Calculated properties

| compound | case | theory | Bader charge on the titanium solute [e] |
|---|---|---|---|
| Ti segregated at the fcc Cu Σ5 (310)[001] symmetric tilt GB | Cu-site substitution, solute areal density 1.24 nm⁻² | r2SCAN | 1.46 |